Simulation summary

missing O atom near the interface of amorphous HfO2 with amorphous Al2O3, z = 0.3 Å into a-Al2O3 (z = 0 at interface 2), bonding neighbors: 1 Al, 2 Hf by HSE (remark: one site in one model; shallow levels aren't counted; the defect moves or rebonds away from this site; a lower structure may be missing) → lowest-formation-energy charge state with the Fermi level at the valence band edge of amorphous HfO2 2 e, stable charge state at the CBM of amorphous HfO2 0.00 e
Ti on Hf's site near the interface of amorphous HfO2 on amorphous SiO2, 0.4 Å into the amorphous HfO2 from interface 2, at a site bonded to 7 O by r²SCAN (remark: one site in one model; shallow levels aren't counted; includes a wider rearrangement of the stack) → lowest-formation-energy charge state with the Fermi level at the valence band edge of amorphous HfO2 0.00 e, stable charge state at the CBM of amorphous HfO2 -4 e